## Mo2SeS3 (Cm), sheet, 1 layer
PBE+D3(BJ) results
calculated direct band gap: 1.689 eV

## tetragonal Tl2ZnGeSe4 (I-42m, #121), (1 0 0) facet, t_film = 4.0 Å
HSE06@PBE results
calculated direct band gap: 1.450 eV

## zinc-blende ZnTe, (1 1 0) facet, t_film = 6.6 Å
PBE+D3(BJ) results
calculated direct band gap: 1.779 eV
expt.: bulk ZnTe (sphalerite, F-43m): band gap 2.25 eV (at Γ)

## tetragonal SrCaTe2 (P4/mmm, #123), (1 1 0) facet, t_film = 9.7 Å
DFT-r2SCAN results
calculated direct band gap: 2.268 eV